First-principles data

| Formula | Space group | Case | Method | Remark | Result |
|---|---|---|---|---|---|
| PtSmSi | No. 109 | - | HSE | - | magnetic moment 1.79 Bohr magnetons per atom |
| Ni2Co5Fe | No. 139 | - | MACE-MPA-0 (machine-learned potential) | - | Voigt–Reuss–Hill shear modulus 88.14 GPa; aggregate Young's modulus Y (VRH) 228.2 GPa; elastic stiffness constant C11 252.8 GPa; elastic stiffness constant C12 166.1 GPa; elastic stiffness constant C13 144.5 GPa; elastic stiffness constant C33 252.4 GPa |
| PtRuHfSi2 | No. 119 | (100)-oriented surface, 3.9 Å film | HISS+SOC | doubtful | density of states N(E) averaged over approximately EF ± 0.2 eV 0.252 states/eV per atom |
| Ga3N2P | C2 | (100) surface, 10.1 Å film | r²SCAN | - | average nearest-neighbor distance 1.988 Å; z_max − z_min of the slab's atomic positions 9.507 Å; minimum nearest-neighbour distance 1.850 Å |
| Cu5Pd | No. 65 | - | r²SCAN | - | density of states N(E) averaged over approximately EF ± 0.4 eV 0.294 states/eV per atom |
| Ni3AuBi8 | R-3 | (0001) surface, 11.2 Å film | HSE | doubtful: the cells may differ in a second way, such as a distortion that only some of them made, so their differences needn't come from the stated change | work function φ 4.14 eV |
| In6P3As2Sb | No. 1 | neutral antimony-on-phosphorus antisite defect (site 3 of 3), 36-atom cell | HSE | - | calculated maximum bandgap in the neighbourhood of the Fermi energy 0.725 eV; calculated energy gap between occupied and unoccupied states 0.725 eV |
| CuSrO2 | No. 65 | - | PBEsol+DMFT | - | largest lasting magnetic moment of any d shell in the paramagnetic regime 0.163 Bohr magnetons; largest instantaneous d-shell magnetic moment 0.748 Bohr magnetons; QP mass enhancement 1.585 |
| Cu2Ni2Ru | No. 166 | (0001)-oriented surface, 10.2 Å film | r²SCAN | - | density of states N(E) averaged over approximately EF ± 0.2 eV 0.785 states/eV per atom |
| Pb2SrCs2Se4 | No. 12 | (100)-oriented surface, 8.3 Å film | GGA-PBEsol | - | ionisation energy 4.43 eV |
| Ga2CuHf2 | No. 127 | (100)-oriented surface, 9.5 Å film | r²SCAN | - | average nearest-neighbor distance 2.589 Å; z_max − z_min of the slab's atomic positions 8.806 Å; minimum nearest-neighbour distance 2.419 Å |
| GaNiFeNb | No. 119 | (100)-oriented surface, 5.8 Å film | r2SCAN+rVV10 | - | density of states N(E) averaged over approximately EF ± 0.2 eV 0.960 states/eV per atom |
| ScTaRuIr | F-43m | Mo substituting for Ta, 1 in 8 | HSE | - | density of states N(E) averaged over approximately EF ± 0.4 eV 0.614 states/eV per atom |
| IrCuS2 | No. 11 | - | PBEsol+U | - | me* 0.34 m_0 |
| Ru4Pt | P63/mmc | (10-10) surface, 7.0 Å film | r2SCAN+rVV10+SOC | - | work function φ 5.10 eV |
| AlBa2LiS4 | No. 11 | phosphorus dopant on a sulfur site (site 1 of 3), 1 in 16 | GGA-PBEsol | - | total magnetic moment per cell 1 Bohr magnetons; largest single-site spin moment (m_max) 0.397 Bohr magnetons |
| Ga4InAsSb4 | No. 44 | - | PET-MAD-S 1.6 (machine-learned potential) | - | K0 50 GPa |
| Ir2Fe | No. 12 | (100)-oriented surface, 18.6 Å film | HSE | not the ground state; doubtful: it includes the strain energy of another functional's geometry | E_surf 2.72 J/m² |
| ordered Mg0.375Zn0.625O | No. 160 | neutral oxygen vacancy defect (site 3 of 8), 48-atom cell, from the pure elements | optB86b-vdW | doubtful: it includes the strain energy of another functional's geometry | ΔEf 6.55 eV |
| wurtzite ZnS | - | boron dopant on a zinc site, 1 in 18 | r²SCAN | - | a 3.789 Å; c-axis length 6.179 Å; average distance from the impurity site to the 4 nearest atoms 2.005 Å; relative change in volume per atom -1.958 % |
| VMo3Se8 | No. 187 | neutral molybdenum vacancy defect (site 2 of 2), 36-atom cell | HSE | - | largest single-site spin moment (m_max) 1.284 Bohr magnetons |
| monoclinic NiCo2Se4 | C2/m | - | r²SCAN | - | density of states N(E) averaged over approximately EF ± 0.2 eV 0.548 states/eV per atom |
| In3AsS3 | No. 8 | - | r2SCAN+rVV10 | - | volume per atom 27.3 Å3/atom |
| Zn5CdSe4Te2 | No. 8 | gallium dopant on a zinc site (site 5 of 5), 1 in 15 | GGA-PBEsol | doubtful | substitution energy E_sub 0.95 eV |